{"formula": "SiH4 adsorbed on α-cristobalite SiO2(101) with 4.9 OCH3 per nm²", "case": "undissociated, 0.61 molecules/nm²", "xc": "r²SCAN+rVV10", "remark": "not checked against measurements", "adsorption energy, defined as E(adsorbate/surface) − E(surface) − E(free adsorbate) [eV]": -0.25}
{"formula": "AlHMe2 adsorbed on fluorinated α-Al2O3(0001), with 15.3 bridging F per nm²", "case": "coverage 0.73 per nm², intact", "xc": "HSE06-D3//r²SCAN+rVV10", "remark": "not checked against measurements; counts from the monomer, though the vapour can be largely dimers", "adsorption energy, defined as E(adsorbate/surface) − E(surface) − E(free adsorbate) [eV]": -0.46}
{"formula": "(2,4-dimethylpentadienyl)(ethylcyclopentadienyl)ruthenium adsorbed on Si(100)-(2×1), with one H on each dimer atom", "case": "coverage 0.85 per nm², intact", "xc": "RPBE-D3//r²SCAN+rVV10", "remark": "not checked against measurements", "adsorption energy, defined as E(adsorbate/surface) − E(surface) − E(free adsorbate) [eV]": -0.62}